First-principles data

Cd2GaBiO6 (space group R3) by PBE0+SOC → volume 12.1 Å³ per atom
hexagonal C4Ta3Zr (space group P-6m2) by PBEsol → elastic constant C33 521.6 GPa, elastic constant C44 107.5 GPa, Poisson's ratio (Hill average) 0.296, longitudinal speed of sound in a polycrystal 6.334 km/s, transverse speed of sound in a polycrystal 3.411 km/s, elastic Debye temperature 505.1 K
tetragonal Cd2InLiTe4 (space group I-42m) by N12 → formation energy -0.46 eV per atom
Ga4PAs2Sb (space group I-42m) by PBEsol → lowest optical phonon at the zone centre (negative if imaginary) 69.14 cm⁻¹, mean lattice thermal conductivity at 300 K 21.22 W/(m K), lattice thermal conductivity across the c axis at 300 K 21.57 W/(m K), lattice thermal conductivity along the c axis at 300 K 20.51 W/(m K), mean lattice thermal conductivity at 300 K with a single isotope of each element 21.66 W/(m K)
orthorhombic C3Ge2Zr (space group Imm2) by EV93 → electron effective mass 0.37 electron masses
rhombohedral ordered Sn0.9Si0.1 (space group R3m) by LDA → density of states within about 0.2 eV of the Fermi level 0.040 states/eV per atom, shear modulus (Hill average) 29.29 GPa, Young's modulus (Hill average) 73.16 GPa, elastic constant C11 91.02 GPa, elastic constant C12 30.61 GPa, elastic constant C13 23.74 GPa
BAl4As4Sb (space group Imm2) by LDA → calculated smallest direct gap 0.464 eV
tetragonal Au2RhZn3 (space group P4/mmm) by r2SCAN → volume 14.8 Å³ per atom